Calculated properties

ordered Mg0.5Zn0.5O [R3m] was studied in DFT (r2SCAN), where its lattice parameter a equals 3.225 angstrom, its unit cell dimension c equals 31.50 angstrom, its volumetric mass density equals 4.272 g/cm^3, its nearest-neighbor distance averaged over all atoms equals 1.969 angstrom and its minimum interatomic distance equals 1.963 angstrom.

Within DFT (PBEsol), I on the Br site (IBr) in CaCl2-type calcium bromide (1-in-16 replacement) is found to have a lattice parameter a of 6.547 angstrom, a cell length b of 6.892 angstrom, a unit cell dimension c of 4.320 angstrom, an average distance from the dopant site to its 3 nearest neighbors of 3.061 angstrom and a ΔV_atom/V_atom of 1.677 %.